DFT results

[r2SCAN+rVV10] (100)-oriented CaPd4In2 surface [P4_2/mnm], t_film = 11.7 Å: WF = 3.59 eV
[HSE] Fe3Co2Ni [P3m1], (11-20) surface, 6.1 Å film (remark: not the ground state): WF = 3.85 eV
[HSE] (100)-oriented Hf2AlSi2 surface [Immm], t_film = 3.8 Å (remark: doubtful: the cells may differ in a second way, such as a distortion that only some of them made, so their differences needn't come from the stated change): WF = 4.55 eV
[GGA-PBEsol] (010)-oriented Ca2Pt2In surface [C2/c], t_film = 8.5 Å: WF = 3.39 eV
[GGA-PBEsol] (100)-oriented CaMnFeSi2 surface [I-4m2], t_film = 5.8 Å: WF = 3.92 eV
[r2SCAN+rVV10] (010)-oriented honeycomb lithium iridate surface, t_film = 4.2 Å: WF = 4.36 eV
[LDA] HfVO4, (001) film, about 10 Å thick ({110} on the underlying tetragonal axes), with Se for the outermost O (remark: doubtful): WF = 5.98 eV
[rVV10+SOC] gadolinium tritelluride (GdTe3) [Cmcm], nanosheet, 2-layer slab: WF = 5.04 eV
[GGA-PBEsol] CsK2Au2, (100) film, about 10 Å thick (on the ordered crystal's own axes), with Na for the outermost K: WF = 2.51 eV
[BEEF-vdW] (010)-oriented In5Al surface [Cmmm], t_film = 13.2 Å: WF = 4.31 eV
[GGA-PBEsol] (10-11)-oriented Y4Rh2Au surface [R-3m], t_film = 4.1 Å: WF = 2.43 eV
[optB88-vdW] ZrIrSi, (100) thin film, ~13 Å thick, outermost Si replaced by Sn: WF = 4.29 eV
[vdW-DF-cx] (11-20)-oriented IrRh2Pt surface [R-3m], t_film = 8.1 Å: WF = 4.70 eV
[r²SCAN] NbW2Mo2S10, sheet: WF = 5.96 eV
[rVV10] Hf2TaSe6 [R-3], sheet, 4 layers: WF = 5.07 eV
[GGA-PBEsol] (110)-oriented TaOsSb surface [F-43m], t_film = 10.9 Å: WF = 4.37 eV
[r²SCAN] (101)-oriented Co5InAl4 surface [P4/mmm], t_film = 8.4 Å: WF = 3.95 eV
[GGA-PBEsol] (010)-oriented WIrRh surface [P2_1/m], t_film = 6.5 Å: WF = 5.10 eV
[r²SCAN] HfTe [P4/nmm], nanosheet, 2-layer slab: WF = 3.42 eV
[HSE] (010)-oriented HfIrAl2 surface [Cmcm], t_film = 4.8 Å: WF = 4.29 eV
[r2SCAN+SOC] (0001)-oriented Pt3Pd surface [P6_3/mmc], t_film = 7.0 Å: WF = 5.73 eV
[HSE] (110)-oriented Ir3PtAl4 surface [P4/mmm], t_film = 4.1 Å: WF = 4.94 eV
[HSE] Y6AsSb5 [C2/m], (010) surface, 19.3 Å film: WF = 4.17 eV
[HSE] (11-20)-oriented Ti2CuAl4 surface [R3m], t_film = 7.0 Å: WF = 3.80 eV
[LDA] (001)-oriented Hf2CoAu surface [P2_1/m], t_film = 12.2 Å: WF = 3.08 eV
[GGA-PBEsol] (101)-oriented Pt4Sn surface [I4/m], t_film = 10.2 Å: WF = 4.98 eV
[r²SCAN] (10-11)-oriented hexagonal tantalum heminitride surface [P-31m], t_film = 10.0 Å: WF = 3.62 eV
[HSE12s] Sr2Ag2In [C2/c], (010) surface, 9.1 Å film: WF = 2.94 eV
[r2SCAN+SOC] Mn2Ga2Se5 [P-3m1], sheet, 1 layer (remark: not the ground state): WF = 4.05 eV
[r²SCAN] (001)-oriented BaRh4Sn6 surface [I-42m], t_film = 4.8 Å: WF = 4.59 eV
[GGA-PBEsol] (110)-oriented Sr4Mg3Ag surface [P4/mmm], t_film = 11.4 Å: WF = 2.79 eV
[mBEEF] (110)-oriented RuPdGa2 surface [P4/mmm], t_film = 6.5 Å: WF = 4.85 eV